{"formula": "O-vacancy defect near the SiO2–4H-SiC(11-20) interface", "case": "interface 1, depth 2.0 Å into a-SiO2, 2 silicon neighbors", "xc": "HSE", "remark": "one site in one model; the defect moves or rebonds away from this site; a nearby site is lower; a lower state of another sort isn't counted; not converged with the cell's size; this method missed its lab check", "thermodynamic charge-state transition energy (0/-2) measured from the valence band top of 4H-SiC [eV]": 2.63, "0/-2 ionization level below the CBM of 4H-SiC [eV]": 0.51, "thermodynamic transition level ε(0/-2) relative to the valence band maximum of amorphous SiO2 [eV]": 4.99, "trap level (0/-2) below EC of a-SiO2 [eV]": 2.48}
{"formula": "Si dangling bond (backed by three C) with N in place of the Si near the interface of Al2O3 on 4H-SiC(0001)", "case": "0.9 Å deep in 4H-SiC, interface 1, Si-face (0001) 4H-SiC/Al2O3", "xc": "r²SCAN", "remark": "one site in one model; a metastable level in HSE06; the same calculation in HSE06 missed its lab check", "thermodynamic charge-state transition energy (0/-1) measured from the valence band top of 4H-SiC [eV]": 2.50}